- Ba$_{6}$Rh$_{2}$PtAg (R3, #146): DFT (r2SCAN) electronic density of states at the Fermi level N(E$_{F}$) 0.71 per eV per atom
- Ca$_{2}$La$_{7}$ (P$\bar{3}$1m, #162): DFT (r2SCAN) electronic density of states at the Fermi level N(E$_{F}$) 0.97 per eV per atom